Calculations on the aqueous cleavage of the Ge-O bond of Ge(GeH3)3-OH (a cluster model of germanium) by HF (3 further explicit waters, etchant at 1 mol/L, direct path with no adduct) with ωB97M-V/C-PCM//B3LYP-D4 (remark: this method missed its lab check) yield a ΔG‡(25 °C, largest rise from reactants or any earlier minimum) of 83.6 kJ mol⁻¹ and a log₁₀(k_TST/s⁻¹) per bond (25 °C, [etchant] = 1 M) of -1.8.
Calculations on gaseous SiI(OMe)2 (name: iododimethoxosilicon) with ωB97X-D3(BJ) yield a Hirshfeld charge q(Si) of 0.36 e, a Hirshfeld charge q(I) of -0.11 e, a stockholder (Hirshfeld) charge per MeO ligand of -0.13 e, a Hirshfeld spin population ρ_spin(Si) of 0.62, a Hirshfeld spin population ρ_spin(I) of 0.19 and a spin population on each methoxido ligand from Hirshfeld analysis of 0.09.
Calculations on an O atom (bonded to 1 In and 2 Ga at 1.86 to 2.16 Å) in low-density a-InGaZnO4 model with ρ = 4.75 g·cm⁻³ (defect-free, melt-quenched sample 2) with r2SCAN with semicore states (remark: such values missed their lab check; a learned potential made the glass) yield a ¹⁷O NMR quadrupolar coupling parameter C_Q of 5.02 MHz.
Calculations on cubic GaLi2Pt (F-43m, no. 216) (crystal structure from r2SCAN) with r2SCAN + Boltzmann transport with a constant relaxation time (remark: this method missed its lab check on Hall coefficients for a constant mean free path; the mean Hall coefficient's sign depends on the scattering that is assumed) yield a weak-field ordinary Hall coefficient at 295 K of 0.641 ×10⁻¹⁰ m³/C.
With HSE06, we obtain for oxygen vacancy near the Al2O3/Ge(001) interface (0.4 Å into the amorphous Al2O3 from interface 1, the upper (001) face of Ge against Al2O3, total charge 0, reaction: among the atoms of the O vacancy + H2, a step that breaks Ge-H, Ge-H and Al-O and forms Ge-H, Ge-H, Ge-O, O-Al, Al-O and Al-H) (remark: one path at one site in one model; a more direct path may be much lower; not checked against measurements) an apparent activation energy relative to the separated neutral site and gas-phase H2 of 1.86 eV.
With r²SCAN, we obtain for a substitutional nitrogen impurity (N_O) in an amorphous oxide of In and Zn in the atomic ratio 1:2 (at an O position whose bonds measured 2.02 and 2.04 Å to Zn and 2.09 and 2.16 Å to In before the defect was created) (remark: a learned potential made the glass; not checked against measurements, and a related check on crystals missed; one site in one model; in a larger cell the conduction band may take its electrons) a ΔE_rxn of O vacancy filling (½N2 reference, charge 0 → -1, E_F = E_C, negative when favored) of 1.23 eV and a ΔE_rxn of O vacancy filling (½N2 reference, charge +2 → -1, E_F = E_C, negative when favored) of 2.04 eV.
Calculations on Ge-doped antipolar orthorhombic Pbca Hf0.5Zr0.5O2 with 3.12% of the cation sites occupied by Ge (relaxed lattice parameters and positions (zero stress), one Zr16Hf15GeO64 SQS, no configurational averaging) with LDA (remark: not checked against measurements) yield a smallest pseudocubic lattice constant of 4.963 Å, a b_pc (a_pc ≤ b_pc ≤ c_pc) of 5.009 Å and a longest pseudocubic lattice constant of 5.181 Å.
Calculations on the gas-phase insertion Si(CH3)3(N(CH3)2) + SiCl2 → CH3N(CH3)Si(CH3)2SiCl2CH3 with PW6B95-D3(BJ)//ωB97X-D3(BJ) yield a ΔH_r(T = 298 K) of -155.2 kJ mol⁻¹.
Calculations on a surface O atom (bonded to H and 2 Ir; donating an H bond to Br; 0.4 Å above the adsorbate-free surface's top heavy atom) beside reacted HBr (split into Br (on Ir) and H (on O)) on Ir(111) surface with a 1/4 ML (2×2) oxygen overlayer in fcc hollow sites (areal coverage of 0.98 per square nanometer) with PBEsol ΔSCF on r2SCAN+rVV10 geometries (remark: other products may be lower) yield an O 1s binding energy (referenced to the Fermi level, calibrated to one measured line) of 530.67 eV.
Calculations on an ordered alloy formed by replacing 1 out of every 8 Al atoms with Be in AlN (aluminum nitride) (P6_3mc, no. 186) (B4 parent lattice, cell formula Al7BeN8, cell symmetry P3m1, total charge 0, tensile axis [0001], uniaxial stress conditions) with r²SCAN yield a separation of the beryllium–nitrogen neighbours most extended by the load at 10% applied tensile strain of 1.930 Å and a separation of the beryllium–nitrogen neighbours most extended by the load at 11.2% applied tensile strain of 2.058 Å.
Calculations on the aqueous cleavage of the Si-O bond of SiF3-OSiH3 (a cluster model of SiO2) by NH3 (3 further explicit waters, etchant at 1 mol/L, associative path) with ωB97M-V/C-PCM//B3LYP-D4 (remark: this method missed its lab check; the change with temperature is unreliable) yield a log₁₀(k_TST/s⁻¹) per bond (80 °C, [etchant] = 1 M) of 1.6.
With PBEsol, we obtain for C at the coincidence-site interface formed by Mo(110) and 3C-SiC(111) with Si termination (areal solute density 1/0.84 nm⁻², commensurate 6:5 surface cells, θ = 19.5°, ε(SiC) = 2.3%, 0.2%) (remark: not checked against measurements; an idealized interface, with no sites tried inside the SiC) a segregation energy from interstitial solution in bulk molybdenum to the energetically most favourable site (negative if bound) of -1.55 eV.
With r2SCAN+rVV10//rev-vdW-DF2, we obtain for C2H2 adsorbed on Ru/Si-terminated CsCl-type RuSi(110) (remark: the same calculation in rev-vdW-DF2 missed its lab check) an adsorption energy E_ads (negative = bound) of -2.08 eV and a formation energy referenced to gas-phase CH4 and H2 of 2.83 eV.
Calculations on H out-diffusion at the Rh(111) surface (hydrogen overlayer of 10.6 atoms/nm² (6 per cell), most loosely bound atom migrating from its most stable interstitial site in the top 2.15 Å to its most stable adsorption site, others left adsorbed) with r2SCAN+rVV10 on rescaled rev-vdW-DF2 geometries (remark: not checked against measurements; the slab may have a lower magnetic state) yield an overall barrier height excluding zero-point energy of 0.12 eV.
Calculations on trigonal SiO2 (silica) (P3_121, no. 152) (α-quartz phase, (0001) biaxial tension with equal in-plane strains, zero out-of-plane normal stress) with r²SCAN yield a lowest normal-mode frequency of a small supercell at biaxial strain ε = 22% (centre-of-mass translations omitted, negative for an unstable mode) of 3.37 THz and a lowest normal-mode frequency of a small supercell at biaxial strain ε = 32% (centre-of-mass translations omitted, negative for an unstable mode) of 3.80 THz.
With HSE06 ΔSCF on r2SCAN+rVV10 geometries, we obtain for a Cl atom (bonded to B, and to Hf of the surface; one of 2 alike) of intact adsorbed BCl3 on hydroxylated (-111) surface of monoclinic HfO2 with 2.3 terminal and 2.3 bridging OH groups per nm² (areal coverage of 0.76 per square nanometer) (remark: its lab check passed, but had no case like this; a bond of the surface opens) a Cl 2p3/2 core-electron binding energy (CEBE) from the adsorbate-free substrate's vacuum level on a scale anchored to one measured line of 204.13 eV.
With DD-PBE0 on HSE06 geometries, we obtain for interstitial P in zinc-blende gallium phosphide (F-43m, no. 216) (charge 0, spin 1/2, about Cs symmetry, nucleus: P with 4 Ga at 2.33 to 2.37 Å, 4.66 Å from the atom with the most spin, mean of 2 alike) (remark: the isotropic part lacks core polarization) a ³¹P isotropic hyperfine interaction a_iso of 75.0 MHz and an anisotropic part of the ³¹P hyperfine tensor, (A∥ − a_iso)/2 of 10.6 MHz.
Calculations on a Si atom (bonded to 1 O at 1.65 Å, 1 Cl at 2.08 Å and 2 Si at 2.29 to 2.31 Å; bonded to the added Cl; 0.8 Å into the Si from the Si/SiO2 interface at the channel's upper face) at a Si dangling bond (backed by two Si and one O) with added Cl (charge 0; 0.2 Å into the Si from the Si/SiO2 interface at the channel's upper face) in a stack of HfO2/SiO2 on Si(001) with r2SCAN ΔSCF on HSE06 geometries (remark: atoms' shifts narrowly missed their lab check; one small model of the interface; the frozen core made Si's shifts 12% too large in test molecules) yield a silicon 2p core-electron binding energy relative to its average inside the Si with the defect absent of 1.72 eV.
Calculations on tetragonal-phase (P4mm) PbTiO3(001) with SrO-terminated SrRuO3(001) top and bottom contacts shorted together (film: 17 cation layers, termination: TiO2, biaxial strain: -3%, electrodes: SrRuO3 (cubic perovskite) strained to the film, model: abrupt single-domain) with LDA on r2SCAN+rVV10 geometries (remark: the same calculation in HSE06 missed its lab check; sensitive to spin; carriers spilled into the film in r2SCAN+rVV10, so barriers and fields reflect a pinned band edge, not the interface) yield an n-type SBH (polarization away from the interface) of 1.77 eV, a Schottky barrier for electrons Φ_Bn (P toward the contact) of -0.54 eV, a p-type SBH (polarization away from the interface) of -0.16 eV and a hole barrier Φ_h at the interface with positive bound polarization charge of 2.15 eV.
With HSE06, we obtain for the H interstitial in monoclinic HfZrO4 (HZO) (Pc, no. 7) (μ_tot(q = 0) = 1 μB, μ_tot(q = -1) = 0 μB) (remark: one charge is never the lowest (negative U)) an ε(0/-) − E_v of 2.76 eV and an E_c − ε(0/-) of 2.85 eV.
Calculations on breakdown of CHCCH already adsorbed on molybdenum (110) into CHC* and CH* with RPBE//rev-vdW-DF2 yield a barrier height from the adsorbed reactant to the transition state of 0.50 eV.
Calculations on H interstitial in amorphous In-Zn-O (In:Zn = 1:3) (-1 charge state, OH with O bonded to Zn×3 (2.03/2.11/2.16 Å), d(H···O) = 2.41 Å to the next O) with r²SCAN (remark: a learned potential made the glass; this method's wavenumbers just missed their lab check) yield a ν_O-H (harmonic) of 3675 cm⁻¹, a bond length d(O-H) of 0.969 Å and a Bader charge of H of 0.54 e.
With PBEsol + Boltzmann transport with electron-phonon scattering, we obtain for alpha-AsRh2 (remark: the same calculation in r2SCAN missed its lab check on Hall coefficients for a constant mean free path) a weak-field ordinary Hall coefficient at 295 K of 2.78 ×10⁻¹⁰ m³/C and a phonon-limited Hall mobility μ_H at 295 K of 64 cm²/(V s).
With PBE0-D3(BJ)//ωB97X-D3(BJ), we obtain for the gas-phase dissociative ionization e⁻ + Ir(allyl)2 → Ir(allyl) + allyl⁺ + 2 e⁻ (remark: not checked against measurements) a thermochemical threshold at 0 K of 11.82 eV.
Calculations on the gas-phase dissociative ionization e⁻ + CH2CHO → HCO⁺ + CH2 + 2 e⁻ (parent molecule: vinoxy radical) with CCSD(T)//ωB97X-D3(BJ) (remark: not checked against measurements) yield a thermochemical threshold at 0 K of 12.31 eV.
Calculations on the hcp Ru(0001) / 7 atomic planes of N-terminated rock-salt TiN(111) / CsCl-type RuAl(110) junction (listed from the bottom up, matched at 12:10:6 surface cells, strained by up to 3.8%, each crystal's close-packed rows turned from the last one's by 27° then 21°) with LAK + Landauer transport (remark: the same calculation in r2SCAN missed its lab check on sharp joins of pure metals; an idealized interface) yield a resistance-area product of 2.26 fΩ m², a mean probability of electron backscattering into the lower Ru for incidence from that side of 79.7 %, an average electron reflection probability on incidence from the upper RuAl of 74.6 % and a Landauer conductance divided by cross-sectional area of 0.3418 ×10¹⁵ S/m².
Calculations on the gas-phase dissociative electron attachment e⁻ + ZnMe(OEt) → Zn(OEt) + CH3⁻ with r2SCAN-D4//ωB97X-D3(BJ) (remark: not checked against measurements) yield a thermochemical threshold at 0 K of 3.13 eV.
Calculations on one H2O molecule in Si2N2O with an amorphous structure (transition state at the bottleneck of one cell, in a ring of 6 Si, 3 N and 3 O atoms, centered 1.4 Å from the nearest atom of the unperturbed glass, shortest contact H–O 1.47 Å) with r2SCAN+rVV10 (remark: a learned potential made the glass; for the intact gas, which may also react with the glass) yield a harmonic wavenumber ν̃ of the 7th highest guest mode in a rigid glass matrix of 640 cm⁻¹ and a harmonic wavenumber ν̃ of the 8th highest guest mode in a rigid glass matrix of 390 cm⁻¹.
Calculations on an O atom (bonded to 2 In and 1 Ga; 2.76 Å from the defect) at interstitial H (charge -1; as H on metal; nearest metals In at 1.8 Å, In at 2.1 Å, In at 3.1 Å, In at 3.5 Å and In at 3.7 Å) in amorphous InGaO_x (In/Ga = 3/1) with r²SCAN (remark: not checked against measurements; a learned potential made the glass; usually not the lowest form at this charge; without the cell's charged background, about 0.2 eV higher per unit of positive charge; with the core hole its sign may differ) yield an initial-state O 1s core-level binding energy shift relative to the O average in the defect-free film of -0.21 eV and an initial-state contribution to the O 1s binding energy shift, referenced to the same atom with no defect present of -0.22 eV.
Calculations on silicon dangling bond with two Si neighbors and one O neighbor, near the interface between Si(001) and Al2O3 (0.6 Å into the Si from interface 1, the upper (001) face of Si against Al2O3, total charge 0, reaction: Si• + HCl → Si-Cl + H) with LC-ωPBE (remark: one path at one site in one model; the released atom ends up bonded, not free; the products have a lower arrangement; not checked against measurements) yield a ΔE_FS vs. DB⁰ + HCl(g) of 0.67 eV.
With r2SCAN ΔSCF on r2SCAN+rVV10 geometries, we obtain for an N atom (in C9H24HfN3; bonded to 2 C and Hf) of the adsorbed product of the step Hf(NEtMe)4 → Hf(NEtMe)3* + NEtMe* on bare TiN (100) substrate (areal coverage of 0.86 per square nanometer) (remark: its lab check passed, but had no case like this; the product may have lower forms) an initial-state part of BE(N 1s) − BE(substrate N 1s) of 0.65 eV.
Calculations on the gas-phase dissociative ionization e⁻ + Sn(OH)(OiPr) → Sn(OH) + OiPr⁺ (rearranged) + 2 e⁻ with r2SCAN-D4//ωB97X-D3(BJ) (remark: not checked against measurements) yield a thermochemical threshold at 0 K of 9.15 eV.